DFT results

Task: estimate the ωB97X-D3(BJ) result for gaseous P(OMe)2⁺ (singlet, cation of: dimethoxophosphorus).
Answer: shortest center-to-ligand P-O distance 1.525 Å, longest P(center)–O(ligand) distance 1.546 Å and angle between two P–O bonds 105 °